Q: What does GFN1-xTB (tight binding) give for luzonite-type In0.25Ga0.75P in P-43m, No. 215?
A: The shear modulus (Hill average) is 35.16 GPa, the Young's modulus (Hill average) is 90.77 GPa, the energy of mixing from InP and GaP in the F-43m structure is -97.55 meV/atom, the Poisson's ratio (Hill average) is 0.291, the Vickers hardness (empirical estimate) is 5.309 GPa and the longitudinal speed of sound in a polycrystal is 5.447 km/s.

Task: estimate the DFT (PBEsol) result for a film, in (100) orientation, of nickel monosilicide (approximately 8 Å thick, with Ge on the outermost Si sites).
Answer: work function 4.76 eV

Q: What does DFT (PBE) give for Fe4NbZr in F-43m, No. 216?
A: The density of states within about 0.4 eV of the Fermi level is 1.157 states/eV per atom, the spin polarisation near the Fermi level is -13.41 % and the largest spin moment on one atom is 1.695 μB.

Q: What does rigid-ion Morse (force field) give for the (110) surface of Mg3ZnO4 in P4/mmm (6.3 Å film)?
A: The surface energy is 1.08 J/m2.

Task: estimate the rSCAN result for ordered Ba0.75Sr0.25 in Fm-3m, No. 225 (remark: doubtful: it includes the strain energy of another functional's geometry).
Answer: energy of formation 0.03 eV/atom

Task: estimate the PW91 result for the (110) facet of ordered CuHg0.5Zn0.5 in Pmmm, No. 47 (t_film = 8.6 Å).
Answer: calculated band gap 0.00 eV

Q: What does DFT (r2SCAN) give for Ga substituting for Ru in K2RuMoO6 in P4/mmm (1 in 4)?
A: The density of states within about 0.4 eV of the Fermi level is 0.304 states/eV per atom.

Q: What does DFT (r2SCAN) give for an atomically thin sheet of Al5GaSe3Te3 (remark: doubtful)?
A: The ionization energy is 5.61 eV.

Q: What does DFT (PBE) give for CoFe4 in C2/m, No. 12 (remark: doubtful: it includes the strain energy of another functional's geometry)?
A: The energy of formation is 0.17 eV/atom.

Task: estimate the DFT (r2SCAN) result for the (11-20) facet of CSi3 in R3m, No. 160 (t_film = 4.9 Å).
Answer: density of states within about 0.2 eV of the Fermi level 0.376 states/eV per atom

Task: estimate the HSE06@PBE result for the (111) surface of antifluorite Mg2Ge in Fm-3m (3.7 Å film).
Answer: ionization energy 3.78 eV

Q: What does DFT (LDA) give for the (001) surface of AuAg3 in C2/m (14.7 Å film)?
A: The surface energy is 1.33 J/m2.

Q: What does LAK give for the (110) surface of rock-salt NaCl in Fm-3m (4.0 Å film) (remark: doubtful: it includes the strain energy of another functional's geometry)?
A: The surface energy is 0.40 J/m2.
When NaCl (Fm-3m) is measured, the surface energy is 0.3 J/m² (single crystal).

Q: What does DFT (r2SCAN) give for the (11-20) facet of ordered Si0.5Ge0.25Sn0.25 in R3m, No. 160 (hydrogen-terminated film, 10.2 Å thick)?
A: The ionization energy is 4.61 eV.

Q: What does DFT (PBEsol) give for ordered In0.8Ga0.2Sb in Imm2, No. 44 (remark: doubtful)?
A: The elastic Debye temperature is 190.8 K.

Task: estimate the DFT (PBE) result for a substitutional arsenic impurity at the sulfur site in B2S2Te in I41md, No. 109 (on 1 of 12 sublattice sites) (remark: doubtful).
Answer: substitution energy 1.26 eV

Q: What does DFT (PBE) give for a neutral sulfur-on-selenium antisite (site 3 of 4) in ordered GeS0.25Se1.75 in C2, No. 5 (36 atoms per supercell, pure elements as reference)?
A: The defect formation energy is -0.08 eV.

Q: What does DFT (r2SCAN) give for NbO14TaY6 in C2/m, No. 12 (remark: doubtful: it includes the strain energy of another functional's geometry)?
A: The energy of formation is -3.73 eV/atom.

Q: What does WC give for the (11-20) surface of Al2CTe in R3m (7.3 Å film)?
A: The ionization energy is 4.54 eV.

Task: estimate the HSEsol result for zinc-blende SnC in F-43m.
Answer: calculated widest gap near the Fermi level 1.451 eV and calculated gap between filled and empty levels 1.451 eV

Q: What does PBEsol+D3 give for Bi2Se3 in Pnma (remark: doubtful: it includes the strain energy of another functional's geometry)?
A: The energy of formation is -0.39 eV/atom.
As measured, Bi2Se3 (R-3m) has a formation enthalpy of -140.2 kJ/mol (298 K).

Task: estimate the PBE+D3(BJ) result for an atomically thin sheet of MoSeTe in Pm, No. 6 (1L nanosheet).
Answer: density of states within about 0.2 eV of the Fermi level 0.224 states/eV per atom

Q: What does PBEsol+D3 give for an atomically thin sheet of BiS3Sb in C2/m, No. 12 (2-layer slab)?
A: The mean electron mass is 0.14 m_e.

Task: estimate the DFT (LDA) result for a substitutional phosphorus impurity at the arsenic site (next to 3 Al and 1 In) in Al2As3In in C222, No. 21 (on 1 of 12 sublattice sites).
Answer: substitution energy -0.16 eV